Computed values

The (10-10) surface of La3ZnIn2 (P-3m1) (9.4 Å film) was studied in N12, where its work function equals 2.77 eV.
A neutral P vacancy (site 2 of 2) in Ga6P2AsSb3 (P1) (24-atom host supercell, chemical potentials taken from the elemental phases) was studied in r²SCAN, where its defect formation energy equals 3.01 eV.